First-principles data

DD-PBE0 on HSE06 geometries run on diamond cubic Si in Fd-3m, #227, manganese-gallium pair (Mn_i–Ga_Si), q = +1, S = 5/2, approximately C_3v symmetry finished: net spin on all the Ga atoms = 0.07 electrons, net spin on all the Mn atoms = 3.88 electrons, net spin on all the Si atoms = 1.05 electrons
DD-PBE0 on HSE06 geometries run on A-type La2O3, silicon-nitrogen pair (Si_La–N_O), charge +1, spin 1/2, on the O site with 6 La at a mean 2.73 Å, about Cs symmetry, nucleus: La with 6 O at 2.39 to 2.73 Å and 1 N at 2.41 Å, 2.41 Å from the atom with the most spin (remark: this charge is never the stable one) finished: net spin on the atom (in its Voronoi cell) = 0.060 electrons
LAK on r2SCAN geometries run on c-SrTiO3:Ta (Pm-3m) with Ta_Ti on 6.25% of Ti sites, 1.0×10²¹ cm⁻³, periodically repeated neutral dopants, lattice constants fixed at the undoped r2SCAN values, no SOC (remark: the same calculation in HSE06 missed its lab check; forms that distort the whole host were lower) finished: Fermi level above the valence band edge = 2.776 eV, optical effective mass of the electrons = 0.759 m_e, unscreened plasma energy = 1.38 eV
LC-ωPBE-D3(BJ)/SMD//B3LYP-D4 run on peroxyacetic acid/HF oxidation of the Ge-H bond in the SiGe cluster model GeH2(SiH3)-H, in water, 3 additional explicit water molecules, 1 M preassociated etchant, single-step oxidation (remark: this method missed its lab check; the change with temperature is unreliable; B3LYP-D4 and ωB97M-V disagree, so the saddle may be misplaced; ωB97M-V's barriers for Ge and SiGe are far above those from measured etch rates) finished: log10 of the Eyring rate per bond in s⁻¹ (80 °C, 1 mol/L of preassociated etchant) = -10.2
LC-ωPBE-D3(BJ)/SMD//B3LYP-D4 run on the aqueous cleavage of the Si-O bond of Si(OH)3-OSi(OH)3 (a cluster model of SiO2) by acid hydrolysis with H3O⁺, 6 further explicit waters, etchant at 1 mol/L, associative path (remark: this method missed its lab check; a lower path may exist; probably too high, as the hydronium must stay beside the bond) finished: Gibbs energy barrier at 25 °C (largest rise from the reactants or any minimum reached first) = 77.9 kJ/mol, log10 of the Eyring rate per bond in s⁻¹ (25 °C, 1 mol/L of etchant) = -0.9
PBEsol on HSE06 geometries run on diamond-cubic Ge, hydrogen-carbon pair (H_i–C_Ge), at the measured lattice, charge 0, spin 1/2, about C3v symmetry, nucleus: Ge with 4 Ge at 2.41 to 2.45 Å, 2.41 Å from the atom with the most spin, mean of 3 alike (remark: the isotropic part lacks core polarization) finished: isotropic ⁷³Ge hyperfine coupling a = 1.66 MHz, axial ⁷³Ge hyperfine coupling b (A∥ = a + 2b) = -0.87 MHz
ωB97X-D3(BJ) run on homogeneous gas reaction in which InF3 and SiCl4 swap ligands to yield InClF2 and SiCl3F finished: transition-state entropy at 298 K and 1 bar (relative to the separated reactants, singlet path) = -156.3 J/(mol K), zero-point contribution to the transition-state enthalpy (relative to the separated reactants, singlet path) = 2.2 kJ/mol
r2SCAN+rVV10 run on F-terminated bixbyite Y2O3(111) (3.1 F nm⁻²), reaction YH2* + F* + SiH4(g) → YH3* + SiH3F(g) at a top Y atom (originally bonded to 3 O and 3 F), A = 1.94 nm² per surface cell (remark: not checked against measurements) finished: reaction energy of the ligand's uptake = 1.32 eV
RPBE on rescaled r2SCAN geometries run on titanium aluminum nitride (TiAlN2) in I41/amd, #141, sulfur interstitial (S_i), preferred site, S from H2S with H2 evolution (remark: not checked against measurements; the small cell strains the interstitial, raising its energy) finished: solution energy (without zero-point energy) = 6.10 eV, solution energy (with zero-point energy from r2SCAN) = 6.04 eV
PBEsol on r2SCAN+rVV10 geometries run on polar Pca2_1 Hf0.5Zr0.5O2(001) slab between the Ti faces of two TiN(111) electrodes shorted together, 8 cation planes thick, ordered alloy, rock-salt TiN strained to fit the film, abrupt single-domain model, polarization counted from cubic fluorite, with W in place of all the outermost cations and 1 O added for each outermost cation at its top interface, at the bottom electrode (remark: the same calculation in r2SCAN+rVV10 missed its lab check; sensitive to spin; includes any change in the interface's bonding) finished: change in the electron barrier on polarization switching (pointing away from the electrode minus toward it) = 0.62 eV
RPBE//rev-vdW-DF2 run on TaNBr4(a) → TaBr4(a) + N(a) step on an ε-TaN(10-11) slab terminated by N (remark: a lower path, on which other bonds change too, may exist) finished: activation barrier from the adsorbed reactant = 2.32 eV
HSE06 on r2SCAN geometries run on Be-substituted GaP (F-43m, 3.12% Be occupancy on the Ga site, 7.7×10²⁰ cm⁻³), periodically repeated neutral dopants, lattice constants fixed at the undoped r2SCAN values, no SOC (remark: not checked against measurements) finished: band velocity relative to the undoped band's (corrected for the array's band folding, at the Fermi surface) = 1, spectral weight kept by the unfolded band (at the Fermi surface) = 99 %, share of the band on Be (at the Fermi surface) = 0.7 %, share of the band on the replaced atom before doping (at the Fermi surface) = 0.8 %
DD-PBE0 on HSE06 geometries run on monoclinic HfO2 in P21/c, Zr on Hf's site next to interstitial N, charge 0, spin 1/2, about C1 symmetry (remark: this charge is never the stable one) finished: net spin on all the Hf atoms = -0.01 electrons, net spin on all the N atoms = 0.69 electrons, net spin on all the O atoms = 0.32 electrons, net spin on all the Zr atoms = 0.00 electrons
r2SCAN ΔSCF on r2SCAN+rVV10 geometries run on clean TiN(100), Si atom (bonded to 3 H and N, and to N of the surface) of intact adsorbed SiH3(NMe2), adsorbed at an areal density of 0.86/nm² (remark: not checked against measurements) finished: core-level Si 2p3/2 binding-energy shift (relative to Si bonded to 3 H and N in gaseous SiH3(NMe2), after adding the adsorbate-free surface's work function) = -2.32 eV, initial-state part of the Si 2p3/2 shift (relative to Si bonded to 3 H and N in gaseous SiH3(NMe2), after adding the adsorbate-free surface's work function) = 0.48 eV, final-state (screening) part of the Si 2p3/2 shift (relative to Si bonded to 3 H and N in gaseous SiH3(NMe2), after adding the adsorbate-free surface's work function) = -2.80 eV
RPBE run on intermetallic TiAl in P4/mmm, #123, L1_0 phase strained along the normal of (001) with the in-plane dimensions held fixed (remark: past the first instability in r2SCAN) finished: true tensile stress (at 24% tensile strain) = 23.0 GPa, true tensile stress (at 27% tensile strain) = 24.1 GPa, true tensile stress (at 30% tensile strain) = 24.7 GPa, true tensile stress (at 33% tensile strain) = 25.0 GPa, true tensile stress (at 36% tensile strain) = 25.0 GPa, true tensile stress (at 39% tensile strain) = 24.7 GPa
r2SCAN-D4//ωB97X-D3(BJ) run on gas-phase formation of Zr(OH)2F2 and HF from Zr(OH)F3 and H2O by protonolysis (remark: the same calculation in ωB97M-V missed its lab check on activation energies; the saddle lies below the separated products) finished: activation enthalpy at 298 K (from separated reactants, singlet path) = 1.5 kJ/mol
ωB97M-V/SMD//B3LYP-D4 run on transition state 1 in the aqueous-phase Si–O scission of the SiO2 model cluster Si(OH)2F-OSiH3 by H3PO4, 1 further explicit water, etchant at 1 mol/L, associative path; at this point: Si-O forms finished: Si-O Wiberg bond order (bond to the leaving group) = 0.71, intrinsic atomic orbital charge on the central Si = 1.95 e, intrinsic atomic orbital charge on the leaving O = -1.02 e, Si-O Wiberg bond order (forming bond) = 0.28
HSE06 ΔSCF on r2SCAN geometries run on amorphous oxide of Ga and Zn in the atomic ratio 5:1, Ga atom (with a share of the trapped electrons; neighbours O at 1.84, 1.89 and 1.92 Å; nearest metal Ga at 2.45 Å; 1.56 Å from the defect) at an O vacancy (charge 0; the missing O was bonded to 2 Ga and 1 Zn; nearest metals Ga at 1.6 Å, Ga at 1.6 Å, Zn at 2.3 Å, Ga at 2.9 Å and Ga at 3.2 Å) (remark: not checked against measurements; a learned potential made the glass) finished: core-level Ga 2p binding-energy shift (relative to its element's mean in the defect-free film) = -0.27 eV
DD-r2SCAN + one-dimensional multiphonon theory with HSE06 coupling run on zinc-blende SiGe in F-43m, P on Ge's site next to a vacancy of Ge, an ordered alloy, net spin 0 μB at charge +1 and 1 μB at charge 0, in a metastable form at charge 0 (remark: the same atoms are lower as another defect; such values missed their lab check badly, and real capture can be far faster) finished: direct multiphonon capture cross-section at 300 K (hole capture at charge 0) = 6.2e-14 cm²
r2SCAN-D4//ωB97X-D3(BJ) run on an intermediate of the gas-phase oxidative addition Ru(CH2CHCHCH2)(CO)2 + CH4 → RuH(CH2CHCHCH2)(CH3)(CO)2, singlet, with both the old and the new bonds (remark: not checked against measurements) finished: enthalpy at 298 K relative to the separated reactants = -24.1 kJ/mol
RPBE//rev-vdW-DF2 run on reaction 2 Ni(acac)2(g) + 7 Al(CH3)3(g) + 13/2 H2(g) → Ni2Al3(s) + 4 Al(acac)(CH3)2(g) + 13 CH4(g), acac: acetylacetonate (remark: this method missed its lab check, putting depositions too far uphill) finished: electronic reaction energy = -20.26 eV, reaction free energy with each gas at 1 bar (200 °C) = -18.51 eV, reaction free energy with each gas at 1 bar (300 °C) = -18.39 eV, reaction free energy with each gas at 1 bar (400 °C) = -18.23 eV
PW6B95-D3(BJ)//ωB97X-D3(BJ) run on gas-phase reaction Hf(CH3O)(MeCp)2(CH3) + B(OH)(OSiH3)2 → Hf(OB(OSiH3)2)(CH3O)(MeCp)2 + CH4, second reactant: a molecular model of boron's hydroxyl; surface modeled: silica (remark: not checked against measurements; another of the model's groups binds in the highest saddle, which may lie too low) finished: activation enthalpy at 298 K (from separated reactants, singlet path) = 11.1 kJ/mol
transition-state theory on r2SCAN+rVV10 run on amorphous organosilicate dielectric (SiCOH) containing one -CH3 group per silicon atom (simulated as Si22C22O33H66), reaction Si-O + H2S → Si-SH + H-O of one molecule with one Si-O bond, single typical site: bond length 1.61 Å, Si under attack with 3 O and 1 C neighbors, departing O with 2 Si neighbors and a bond angle of 149° (remark: not checked against measurements; the glass is a bond-switching model; rough, as the saddle's unstable mode wasn't resolved; a higher saddle may lie on the way; no tunnelling or back reaction) finished: log10 of the prefactor in s⁻¹ (including the zero-point term, 25 °C) = 9.6, log10 of the rate constant in s⁻¹ (once the molecule is beside the bond, 400 °C) = -6.6, log10 of the rate per bond in s⁻¹ (in equilibrium with the gas at 1 bar, 400 °C) = -9.7, log10 of the prefactor in s⁻¹ (including the zero-point term, 400 °C) = 10.0, log10 of the rate constant in s⁻¹ (once the molecule is beside the bond, 900 °C) = 0.7, log10 of the rate per bond in s⁻¹ (in equilibrium with the gas at 1 bar, 900 °C) = -3.4
LAK on r2SCAN geometries run on amorphous oxide of In and Zn in the atomic ratio 1:2, Zn atom (bonded to 4 O; 3.12 Å from the defect) at an O vacancy (charge 0; the missing O was bonded to 4 Zn; nearest metals Zn at 1.4 Å, Zn at 1.6 Å, Zn at 1.7 Å, Zn at 2.3 Å and Zn at 3.1 Å) (remark: such values missed their lab check; a learned potential made the glass; the sign means little, as η is near 1) finished: quadrupole coupling C_Q of ⁶⁷Zn = -13.6 MHz
r2SCAN-D4/SMD//B3LYP-D4 run on aqueous cleavage of the Ge-O bond of Ge(GeH3)(OH)2-OGeH3 (a cluster model of germanium's native oxide) by acid hydrolysis with H3O⁺, with 3 extra explicit water molecules and 1 M etchant, via an associative route (remark: this method missed its lab check; probably too high, as the hydronium must stay beside the bond) finished: Gibbs energy barrier at 25 °C (largest rise from the reactants or any minimum reached first) = 38.8 kJ/mol, log10 of the Eyring rate per bond in s⁻¹ (25 °C, 1 mol/L of etchant) = 6.0
rev-vdW-DF2 run on N* on Ru(0001) at an acac* precoverage of 2.5 nm⁻², 1.59 nm² cell, acac: acetylacetonate finished: net Bader charge on the adsorbate = -0.88 e, work function change on adsorption = -0.10 eV, highest harmonic wavenumber of the adsorbate = 577 cm-1
RPBE on rescaled r2SCAN geometries run on molybdenum silicide (Mo3Si) in Pm-3n, #223, freestanding (100) thin film (t = 0.18 nm), 1 atomic layer, Mo/Si planes on both faces, 300 K, current along the in-plane ⟨100⟩ axis of higher conductance (remark: not checked against measurements; partly reconstructed from the ideal cut; functionals differ widely on its moments; very sensitive to the Fermi level) finished: ballistic conductance per width = 0.515 G₀/nm, ballistic conductance per cross-sectional area = 0.216 ×10¹⁵ S/m², ratio to the bulk's ballistic conductance per area = 0.269, ratio to the bulk's conductivity (at the same constant relaxation time) = 0.252, share of the ballistic conductance in the better-conducting spin channel = 50 %
harmonic transition-state theory on RPBE//rev-vdW-DF2 run on reaction H2* + I* → HI* + H* on Al/Cu-terminated η2-CuAl(001) (axes b < c < a) finished: log10 of the forward rate constant in s⁻¹ (200 °C, per site at unit coverages) = -4.5, log10 of the forward rate constant in s⁻¹ (300 °C, per site at unit coverages) = -1.9, log10 of the forward rate constant in s⁻¹ (400 °C, per site at unit coverages) = 0.0, log10 of the backward rate constant in s⁻¹ (300 °C, per site at unit coverages) = 12.4
HSE06-D3(BJ)//r2SCAN+rVV10 run on clean AlN(0001)-2×2 with Al adatoms, neutral Sb atom on N's site, 1.00 nm² cell (remark: includes a rearrangement of the surface; its k-points omit Γ, so the gap may be too wide) finished: calculated gap of the thin slab with its surface states (with Sb in the second atomic layer) = 1.72 eV, highest occupied level of the slab (with Sb in the second atomic layer, relative to vacuum) = -4.97 eV, lowest unoccupied level of the slab (with Sb in the second atomic layer, relative to vacuum) = -3.25 eV, calculated gap of the thin slab with its surface states (with Sb in the fourth atomic layer) = 1.62 eV, highest occupied level of the slab (with Sb in the fourth atomic layer, relative to vacuum) = -4.52 eV, lowest unoccupied level of the slab (with Sb in the fourth atomic layer, relative to vacuum) = -2.90 eV
HISS run on H interstitial near where HfO2 meets the (0001) face of GaN, z = 0.1 Å into the GaN from interface 2, GaN N face (000-1) against HfO2, coordination 1 N (q = +1) and 2 Hf (q = -1) (remark: one site in one model; the H stays a proton, with its electrons on the stack's own atoms; the same calculation in HSE06 missed its lab check) finished: effective correlation energy U (charge 0) = -1.93 eV
rev-vdW-DF2 with HSE06 band edges run on luzonite Ga3AlAs4 in P-43m, interstitial Zn, an ordered alloy, with the pure elements as reservoirs (remark: a lower state may be missing; the guest may have taken a host atom's site; not checked against measurements) finished: formation energy with Fermi level in mid gap = 2.03 eV, most stable charge with Fermi level in mid gap = 0.00 e
HSE06 (partly with r2SCAN force constants) + T-matrix and Boltzmann transport run on zincblende InP, arsenic-for-indium substitution (As_In), q = +1, 1 unpaired spin, defect density 1e20 cm⁻³, without phonon-carrier scattering (remark: the same calculation in r2SCAN missed its lab check on dopants that give free carriers; the defect's scattering is probably a little low; leaves out scattering by the defect's spin or reorientation; from a small supercell, whose images affect the defect strongly) finished: mean phonon-defect scattering rate (0.5 THz) = 0.25 ns⁻¹, mean phonon-defect scattering rate (1 THz) = 6.8 ns⁻¹, mean phonon-defect scattering rate (1.5 THz) = 67 ns⁻¹, mean phonon-defect scattering rate (2 THz) = 50 ns⁻¹, mean phonon-defect scattering rate (3 THz) = 74 ns⁻¹